First-principles data

compound  case  theory  remark  result
amorphous oxide of Ga and Zn in the atomic ratio 1:2  Zn atom (bonded to 5 O; 2.77 Å from the defect) at interstitial H (charge +1; as a hydroxyl; nearest metals Zn at 2.3 Å, Zn at 2.5 Å, Ga at 2.6 Å, Zn at 2.8 Å and Zn at 2.9 Å)  HSE06 on r2SCAN geometries  such values missed their lab check; a learned potential made the glass  ⁶⁷Zn quadrupole coupling constant (C_Q) -25.2 MHz
amorphous oxide of In and Zn in the atomic ratio 1:2  Zn atom (bonded to 4 O; 2.79 Å from the defect) at interstitial H (charge +1; as a hydroxyl; nearest metals Zn at 2.4 Å, Zn at 2.5 Å, Zn at 2.6 Å, Zn at 2.7 Å and In at 2.7 Å)  HSE06 on r2SCAN geometries  such values missed their lab check; a learned potential made the glass  ⁶⁷Zn quadrupole coupling constant (C_Q) -12.2 MHz
amorphous In-Zn oxide (In:Zn = 1:5)  Zn atom (bonded to 4 O; 2.85 Å from the defect) at an O vacancy (charge 0; the missing O was bonded to 2 In and 2 Zn; nearest metals Zn at 1.7 Å, In at 1.9 Å, In at 2.3 Å, Zn at 2.3 Å and Zn at 2.9 Å)  DFT (r2SCAN)  such values missed their lab check; a learned potential made the glass; it may ionize in a larger cell  ⁶⁷Zn quadrupole coupling constant (C_Q) -16.0 MHz; quadrupole asymmetry parameter η 0.40
amorphous oxide of In and Zn in the atomic ratio 1:1  Zn atom (bonded to 4 O; 2.08 Å from the defect) at an O vacancy (charge 0; the missing O was bonded to 2 In and 2 Zn; nearest metals In at 1.7 Å, In at 2.0 Å, Zn at 2.1 Å, Zn at 2.5 Å and In at 3.6 Å)  HSE06 on r2SCAN geometries  such values missed their lab check; a learned potential made the glass  ⁶⁷Zn quadrupole coupling constant (C_Q) 26.2 MHz
amorphous In-Ga-Zn-O (In:Ga:Zn = 5:1:6)  Zn atom (bonded to 3 O and 1 H; to 4 O without the defect; 1.72 Å from the defect) at an O vacancy with one H 3.2 Å away (charge -1; as H on metal; the missing O was bonded to 1 In, 1 Ga and 1 Zn; the metals nearest to the vacant site are In at 1.7 Å, In at 2.0 Å, In at 2.3 Å, Zn at 2.3 Å and Zn at 3.7 Å)  LAK on r2SCAN geometries  such values missed their lab check; a learned potential made the glass; the structure isn't a minimum in HSE06; metals trap two of the electrons, and in HSE06 such forms are almost never as stable as charge +1  ⁶⁷Zn quadrupole coupling constant (C_Q) 33.8 MHz
amorphous In-Ga-Zn oxide (In:Ga:Zn = 2:1:3)  Zn atom (bonded to 5 O; 2.06 Å from the defect) at an O vacancy (charge +2; the missing O was bonded to 1 In and 3 Zn; nearest metals Zn at 1.9 Å, Zn at 2.1 Å, In at 2.5 Å, Zn at 2.6 Å and Zn at 3.1 Å)  DFT (r2SCAN)  such values missed their lab check; a learned potential made the glass  ⁶⁷Zn quadrupole coupling constant (C_Q) 11.5 MHz; quadrupole asymmetry parameter η 0.68
amorphous In-Ga-Zn oxide (In:Ga:Zn = 1:2:1)  Zn atom (bonded to 4 O; 2.70 Å from the defect) at an O vacancy holding one H (charge -1; as H on metal; the missing O was bonded to 1 In and 2 Ga; nearest metals Ga at 1.9 Å, In at 2.0 Å, Ga at 2.5 Å, Zn at 2.7 Å and In at 3.1 Å)  HSE06 on r2SCAN geometries  such values missed their lab check; a learned potential made the glass; metals trap two of the electrons, and in HSE06 such forms are almost never as stable as charge +1; includes a lasting rearrangement of the glass  ⁶⁷Zn quadrupole coupling constant (C_Q) 13.2 MHz
amorphous Ga-Zn oxide (Ga:Zn = 1:1)  Zn atom (bonded to 5 O; to 4 O without the defect; 3.60 Å from the defect) at interstitial H (charge -1; as H on metal; nearest metals Ga at 1.6 Å, Zn at 1.7 Å, Zn at 2.7 Å, Ga at 2.7 Å and Ga at 3.2 Å)  LAK on r2SCAN geometries  such values missed their lab check; a learned potential made the glass; usually not the lowest form at this charge; includes a lasting rearrangement of the glass  ⁶⁷Zn quadrupole coupling constant (C_Q) 17.0 MHz
amorphous oxide of Ga and Zn in the atomic ratio 2:1  Zn atom (bonded to 4 O; 3.97 Å from the defect) at interstitial H (charge -1; as H on metal; nearest metals Ga at 1.6 Å, Zn at 1.8 Å, Zn at 3.0 Å, Ga at 3.4 Å and Ga at 3.4 Å)  LAK on r2SCAN geometries  such values missed their lab check; a learned potential made the glass; usually not the lowest form at this charge  ⁶⁷Zn quadrupole coupling constant (C_Q) 18.3 MHz
amorphous oxide of In and Zn in the atomic ratio 2:1  Zn atom (bonded to 4 O at 1.92 to 1.99 Å), pristine, quenched model 3  LAK on r2SCAN geometries  such values missed their lab check; a learned potential made the glass  ⁶⁷Zn quadrupole coupling constant (C_Q) -14.0 MHz
amorphous In-Ga-Zn-O (In:Ga:Zn = 1:3:6)  Zn atom (bonded to 5 O; 4.00 Å from the defect) at an O vacancy holding one H (charge -1; as H on metal; the missing O was bonded to 1 In, 1 Ga and 2 Zn; nearest metals Zn at 1.5 Å, Ga at 1.7 Å, Zn at 2.0 Å, In at 2.6 Å and Ga at 3.5 Å)  DFT (r2SCAN)  such values missed their lab check; a learned potential made the glass; metals trap two of the electrons, and in HSE06 such forms are almost never as stable as charge +1  ⁶⁷Zn quadrupole coupling constant (C_Q) 16.4 MHz; quadrupole asymmetry parameter η 0.29
amorphous oxide of Ga and Zn in the atomic ratio 1:5  Zn atom (bonded to 4 O; 3.25 Å from the defect) at an O vacancy (charge 0; the missing O was bonded to 4 Zn; nearest metals Zn at 1.5 Å, Zn at 1.8 Å, Zn at 1.9 Å, Zn at 2.5 Å and Zn at 3.3 Å)  LAK on r2SCAN geometries  such values missed their lab check; a learned potential made the glass  ⁶⁷Zn quadrupole coupling constant (C_Q) 29.0 MHz